When Bi substituting for Cd (site 1 of 2) in MgCd3Te4 [Amm2] (16.7% Bi) is calculated with MGGAC, the computed max. energy gap near E$_F$ is 0.299 eV and the computed energy of the lowest unoccupied state relative to the highest occupied state is 0.059 eV.